Task: estimate the HSE06@PBE result for the (11-20) facet of trigonal Al3As2Sb (space group P3m1, no. 156) (6.2 Å thin film).
Answer: theoretical direct band gap 0.703 eV

Task: estimate the Tersoff (force field) result for the (11-20) facet of trigonal C2Si (space group P3m1, no. 156) (7.3 Å thin film).
Answer: surface energy σ 1.2 J/m2

Task: estimate the PBE result for the (010) facet of orthorhombic ordered Hf0.5Zr0.5Si (space group Pmc21, no. 26) (10.6 Å thin film).
Answer: surface energy σ 2.3 J/m2

Task: estimate the r2SCAN result for the (110) facet of orthorhombic ordered Sn0.5Si0.5O2 (space group C2221, no. 20) (5.1 Å thin film).
Answer: CBM depth below vacuum 5.2 eV

Task: estimate the PBE result for the (11-20) surface of Pb5S4Se (space group R-3m) (8.4 Å film).
Answer: CBM depth below vacuum 3.3 eV

Task: estimate the HSE03 result for a neutral Zn-on-Cd antisite (next to 3 Se and 1 Te) in Cd2Zn3SeTe4 (space group Cm) (30-atom cell).
Answer: theoretical maximum bandgap in the neighbourhood of the Fermi energy 1.197 eV and theoretical highest occupied to lowest unoccupied eigenvalue gap 1.197 eV

Task: estimate the PBE+D3(BJ) result for an isolated sheet of rhombohedral Na2H6SnO6 (space group R-3, no. 148) (1 monolayer).
Answer: geometric thickness (center to center of the outermost atoms) 3.765 Å and a-axis lattice constant 5.928 Å

Q: What does PBE give for the (111) facet of cubic CaCd3 (space group Pm-3m, no. 221) (13.2 Å thin film)?
A: The workfunction is 3.3 eV.

Task: estimate the HSE06 result for the (11-20) facet of rhombohedral AuCu3OS (space group R3m, no. 160) (6.6 Å thin film).
Answer: theoretical direct band gap 2.237 eV

Q: What does PBE give for the (110) facet of face-centered cubic Pt (7.0 Å thin film)?
A: The D(E) averaged from about 0.2 eV below to about 0.2 eV above EF is 1.930 states/eV per atom.

Task: estimate the PBE+D3(BJ) result for an isolated sheet of tetragonal PbSnO2 (space group P4/nmm, no. 129) (thickness of 5 layers) (remark: doubtful).
Answer: CBM depth below vacuum 2.7 eV

Q: What does LDA (VWN) give for the (110) facet of tetragonal ordered Zr0.5Ti0.5N (space group P4/mmm, no. 123) (11.0 Å thin film)?
A: The theoretical E_gap is 0.0 eV.